First-principles data

gaseous AsH2(vinyl), name: vinylarsine; ωB97M-V//ωB97X-D3(BJ) (remark: not checked against measurements); vertical IP: 9.70 eV; adiabatic ionisation potential (AIP): 8.80 eV
amorphous InGaZnO₄ with a low mass density of 5.53 g cm⁻³, O atom (bonded to 2 In and 2 Zn; 3.62 Å from the defect) at an O vacancy holding one H (charge +1; as H on metal; the missing O was bonded to 1 Ga and 2 Zn; nearest metals Ga at 1.7 Å, Zn at 1.8 Å, Zn at 2.4 Å, Zn at 3.3 Å and Zn at 3.4 Å); LAK on r2SCAN geometries (remark: such values missed their lab check; a learned potential made the glass); ¹⁷O C_Q: 0.92 MHz
O vacancy near the (0001)-oriented 4H-SiC/Al₂O₃ interface, 5.3 Å into the amorphous Al2O3 from interface 2, the C face, (000-1), of 4H-SiC against Al2O3, at a site bonded to 3 Al, Fermi level at the VBM of 4H-SiC, against O2 molecules; DFT-r2SCAN (remark: one site in one model; not checked against measurements); ΔEf, charge state +1: 5.36 eV
cubic ZrN, gallium at the zirconium position (Ga_{Zr}); DFT-r2SCAN (remark: not checked against measurements); isotropic elastic dipole (positive for lattice expansion): -5.1 eV
B-site carbon with a neighboring hydrogen adatom in a substrate-free single layer of h-BN; r2SCAN+rVV10 with spin–orbit coupling (remark: the same atoms are lower as another defect; one charge is never the lowest in HSE06 (negative U); such values missed their lab check); trap level Et − Ev (2+/1+): -0.98 eV; (+2/+1) charge transition level relative to the vacuum level: -7.02 eV
α-quartz SiO₂, gold interstitial (Auᵢ), overall spin moment 1 μB when the defect charge is 0, 0 μB when it is -1, metastable arrangement when it is -1; DFT-HSE06 (remark: one charge is never the lowest (negative U); such energies were too low in their lab check); vertical photoluminescence energy for electron capture at charge 0: 1.56 eV; vertical optical ionization energy, electron to the conduction band, initial charge state -1: 4.15 eV; vertical emission energy for radiative hole capture at charge state -1: 3.67 eV; vertical absorption energy for exciting a valence band electron to the defect at charge 0: 6.27 eV
wurtzite Al0.75Sc0.25N with Si on 6.25% of the cation sites and compensating vacancies on 2.08% of the cation sites, (0001) film at +3% biaxial strain, one quasi-random Al32Sc12Si3N48 cell, single domain; r2SCAN+rVV10 (remark: not checked against measurements); piezoelectric stress coefficient e31: -0.45 C/m²; piezoelectric stress coefficient e15: -0.07 C/m²; e31,f: -2.85 C/m²
gas-phase dissociative electron attachment e⁻ + SiMe(OMe)3 → SiMe(OMe)2⁻ + OCH3; B2GP-PLYP-D3(BJ)//ωB97X-D3(BJ) (remark: not checked against measurements); thermochemical threshold at 0 K: 4.21 eV
4H-SiC(0001), with one H on each top Si atom, reaction Si-H* + HfCl4 → Si-HfCl3* + HCl (ligand exchange on a hydrogen-ended surface), 0.98 nm² surface cell; r2SCAN+rVV10 (remark: on the hexagonally stacked one of this polytype's two terraces); d_Hf-Si (new bond, final state): 2.89 angstrom
anatase (TiO₂), platinum at the titanium position (Pt_{Ti}); DD-RSH-CAM (remark: spin-orbit coupling matters here, and is left out; less sure for a partly filled d or f shell); trap level Et − Ev (2+/0): 1.62 eV; trap depth Ec − Et (2+/0): 3.04 eV
bare TiN(100) versus amorphous SiO₂ with 4.1 OH per nm², initial uptake of RuO4 after the inhibitor pyrrole (100 Pa; a layer with a one-molecule gap in each cell wherever it stays), at 10 Pa precursor; transition-state theory on optB88-vdW//r2SCAN+rVV10 (no better than guessing on published processes) (remark: r2SCAN+rVV10 missed its lab check on sticking probabilities; first steps on ideal surfaces, not a film's selectivity; one patch of a glass that a learned potential made; the limits are for a further step that takes 1 s or no time; the slab has a lower form; this approach missed its lab check on selectivity; uptake on SiO2 is rough; uptake on TiN(100) may be too high); lower end of the estimated range of log10 of the TiN(100) versus SiO₂ uptake-rate ratio at 150 °C: 10.1; lower end of the estimated range of log10 of the TiN(100) versus SiO₂ uptake-rate ratio at 250 °C: 9.0; lower end of the estimated range of log10 of the TiN(100) versus SiO₂ uptake-rate ratio at 350 °C: 8.2; upper limit of the base-10 logarithm of the uptake rate on TiN(100) relative to SiO₂ at 150 °C: 22.2; upper limit of the base-10 logarithm of the uptake rate on TiN(100) relative to SiO₂ at 250 °C: 21.1; upper limit of the base-10 logarithm of the uptake rate on TiN(100) relative to SiO₂ at 350 °C: 20.3
the reaction HF* → F* + H* on Ir(111) precovered with 7.8 F per nm², 1.03 nm² cell; harmonic transition-state theory on rev-vdW-DF2 (remark: this method missed its lab check on clean surfaces' barriers; only an estimate, as no saddle converged; may be too fast, as any rise to the separated fragments isn't counted; a reactant or product has no intact minimum); 300 °C reverse rate constant per site at unit coverages, log10(k/s⁻¹): 8.3
RuAl (Pm-3m), randomly placed S atoms on Al sites, 6.1 per 100 lattice sites, or 12% of the Al sites; r2SCAN on PBEsol geometries; approximate percentage of the projected density of states at EF on Ru atoms: 99 %; approximate percentage of the projected density of states at EF on Al atoms: 0.0 %; approximate percentage of the projected density of states at EF on S atoms: 1 %
W(110) bearing 3.5 terrace F per nm², etch step *WOF + *F → WOF2(g) (the W is an adatom, and takes F from the terrace), 1.13 nm² surface cell; RPBE//r2SCAN+rVV10 (remark: not checked against measurements); surface reaction energy before product desorption: 0.42 eV
CpRh(C2H4)2/purge/H₂O₂/purge sequence for thermal Rh ALD on Rh(111), doses: 10 Pa for 2 s then 100 Pa for 10 s, with 5 s purges; a mean-field microkinetic model on r2SCAN+rVV10//rev-vdW-DF2 (worse than guessing on published processes) (remark: this model missed its lab check; depends on steps whose barriers are unknown; the model has no sink for the precursor's carbon, so any that stays limits growth; the slab's lower magnetic state isn't used; no growth of Rh, with solid C favoured; that may be false, as this functional puts deposition too far uphill); net Rh loading per cycle at T = 100 °C: 0.00 atoms/nm²; net Rh loading per cycle at T = 200 °C: 0.10 atoms/nm²
hydroxylated monoclinic HfO2(-111), with 2.3 terminal OH and 2.3 bridging OH per nm², C atom (in C8H13HfO; bonded to 3 H and O) of the adsorbed product of the step O-H* + Hf(MeCp)2Me(OMe) → O-Hf(MeCp)Me(OMe)* + MeCpH, coverage 0.76 per nm²; PBEsol ΔSCF on r2SCAN+rVV10 geometries (remark: its lab check passed, but had no case like this; the product may have lower forms); C 1s BE (vs. E_vac of the adsorbate-free surface, one-point calibration to experiment): 291.25 eV
amorphous In-Ga-Zn-O (In:Ga:Zn = 4:1:1), In atom (neighbours O at 2.06, 2.06, 2.16 and 2.20 Å; H at 2.05 Å; nearest metal Ga at 3.23 Å; 2.05 Å from the defect) at an O vacancy holding two H (charge 0; as two H on metals; the missing O was bonded to 4 In; nearest metals In at 2.2 Å, In at 2.2 Å, In at 2.2 Å, In at 2.3 Å and In at 3.7 Å); DFT-r2SCAN (remark: not checked against measurements; a learned potential made the glass; includes a lasting rearrangement of the glass; with the core hole its sign may differ); initial-state In 1s core-level binding energy shift relative to the In average in the defect-free film: 0.24 eV; ΔEB(In 1s, initial state) with respect to the same site in the defect-free cell: 0.28 eV
gas-phase ion-pair formation e⁻ + SiMe3(NEtMe) → SiMe3⁻ + NEtMe⁺ (rearranged) + e⁻; PBE0-D3(BJ)//ωB97X-D3(BJ) (remark: not checked against measurements); thermochemical threshold at 0 K: 8.36 eV
free-standing (112) slab of tetragonal (P42/nmc) Hf₀.₅Zr₀.₅O₂ with 8 cation layers, indexed with a = 3.6 Å, b = 3.6 Å, c = 5.2 Å, alternating Hf/Zr layers, coverage of 1 HF per 37 Å² surface cell on each side; r2SCAN+rVV10 (remark: not checked against measurements; it may have no barrier to the lower form; sensitive to the arrangement of H; only metastable); percent change in the distance between cation planes 7 and 8 with respect to the bulk (counting from the side with the higher vacuum level): -8.2 %
hexagonal GaN, hydrogen–arsenic defect pair (Hᵢ–As_{N}), overall spin moment 1 μB when the defect charge is 0, 0 μB when it is -1, metastable arrangement when it is 0; DFT-HSE06 (remark: one charge is never the lowest (negative U)); generalized coordinate change ΔQ, charge states 0/-1: 1.81 amu^½ Å; maximum atomic displacement between charge states 0 and -1: 0.19 angstrom
hexagonal CdSe (P6₃mc, no. 186), Co replacing Cd at the I2 fault, (0001) plane,, net charge 0 e; HSE06 on r2SCAN geometries (remark: not checked against measurements); ΔE_seg (site adjacent to the fault plane, nearest position, negative = segregation favored): -0.009 eV
gaseous GeCl2(StBu), name: (tert-butanethiolato)dichlorogermanium; ωB97M-V//ωB97X-D3(BJ) (remark: not checked against measurements); electron affinity E(optimized neutral) − E(optimized anion): 3.33 eV
an N dangling bond (backed by two Si) near the interface of Si2N2O on Si(001), 4.6 Å into the amorphous Si2N2O from interface 1, total charge 0, reaction: N-H + H′2 → N-H′ + HH′; r2SCAN+rVV10 (remark: one path at one site in one model; not checked against measurements); IS energy vs. isolated neutral passivated site + H₂(g): 0.39 eV; EFS relative to isolated neutral passivated site + H₂(g): 0.39 eV
gaseous SiF2(OSiMe3), name: difluoro(trimethylsiloxo)silicon; ωB97X-D3(BJ); distance between the central Si atom and a coordinating F atom: 1.596 angstrom; distance between the central Si atom and a coordinating O atom: 1.605 angstrom; F-Si-F angle (at the central atom): 106 degrees; smallest F-Si-O angle (at the central atom): 109 degrees; largest F-Si-O angle (at the central atom): 110 degrees
M-phase (P21/c) ZrO₂ (110) film with 10 layers of metal ions and vacuum on both sides, without adsorbed species; r2SCAN+rVV10 (remark: not checked against measurements); effective co-ordination number of cation layer 1, counting inwards from each face and averaging the two: 5.3; effective co-ordination number of cation layer 2, counting inwards from each face and averaging the two: 6.5; effective co-ordination number of cation layer 3, counting inwards from each face and averaging the two: 6.7; effective co-ordination number of cation layer 4, counting inwards from each face and averaging the two: 6.7; effective co-ordination number of cation layer 5, counting inwards from each face and averaging the two: 6.7
clean (0001) facet of α-phase Al₂O₃, ordered monolayer of the carboxylic acid C19H38O2 (R-COOH → RCOO* + H*, R = octadecyl, H* on a surface anion); BEEF-vdW on rev-vdW-DF2 geometries (remark: this kind of calculation missed its lab check; at one density or more, a surface atom has sunk, which raises the work function, and another form may be as low); packing density with the lowest energy per molecule among 2.56, 3.41 and 5.11: 3.41 molecules/nm²
the reaction Co(Me-amd)* + H* → Co* + HMe-amd* on Co/Si-terminated CoSi(100), HMe-amd: N,N'-dimethylacetamidine, Me-amd: N,N'-dimethylacetamidinate; r2SCAN+rVV10//rev-vdW-DF2 (remark: the same calculation in rev-vdW-DF2 missed its lab check; the energy of spin polarization is rev-vdW-DF2's; the saddle is only one stage's, and another may be higher; DFT didn't follow the whole path; the slab's lower magnetic state isn't used); energy barrier measured from the isolated adsorbed reactants: 1.71 eV
interstitial O at the asymmetric 33.6° grain boundary (-2 -13 5)/(-3 -3 2) (Σ33) in bcc Mo, site ranked 76 of 90 from the most stable by a learned potential, 0.72 solute atoms per nm²; DFT-r2SCAN; nearest-neighbor O-Mo distance (shortest): 1.92 angstrom; Bader charge on the oxygen solute: -1.25 e; atomic volume of the O solute (Voronoi): 10.9 Å3
CO adsorbed on the Mo/N-terminated (001) surface of β-Mo₂N; optB88-vdW//rev-vdW-DF2 (remark: the same calculation in rev-vdW-DF2 missed its lab check on binding energies); adsorption Gibbs free energy ΔG_ads(T, p) at T = 200 °C and p = 10 Pa, harmonic approximation: -0.75 eV; adsorption Gibbs free energy ΔG_ads(T, p) at T = 300 °C and p = 10 Pa, harmonic approximation: -0.51 eV; adsorption Gibbs free energy ΔG_ads(T, p) at T = 400 °C and p = 10 Pa, harmonic approximation: -0.27 eV
atomic F adsorbed on Si(100)-(2×1), with one F on each dimer atom, 0.85 adsorbates per nm²; ωB97M-V//r2SCAN+rVV10 (remark: not checked against measurements; a bond of the surface opens); adsorption energy (negative if bound): -3.95 eV; adsorption energy with respect to 1/2 F₂(g): -3.13 eV
rock salt GaN with Lu on 25% of the cation sites, stress-free, one quasi-random Ga36Lu12N48 cell; DFT (LDA) (remark: the same calculation in r2SCAN+rVV10 missed its lab check); energy relative to the wurtzite-type (B4) structure: 498.0 meV per formula unit
isolated neutral K–Zr diatomic system, lowest-lying electronic state obtained; scalar-relativistic r2SCAN; energy separation of the two lowest-lying electronic configurations found at an internuclear distance of 0.25 Å: 0.13 eV; energy separation of the two lowest-lying electronic configurations found at an internuclear distance of 0.3 Å: 0.11 eV; energy separation of the two lowest-lying electronic configurations found at an internuclear distance of 0.35 Å: 0.70 eV; energy separation of the two lowest-lying electronic configurations found at an internuclear distance of 0.4 Å: 0.87 eV; energy separation of the two lowest-lying electronic configurations found at an internuclear distance of 0.45 Å: 0.64 eV; energy separation of the two lowest-lying electronic configurations found at an internuclear distance of 0.5 Å: 0.45 eV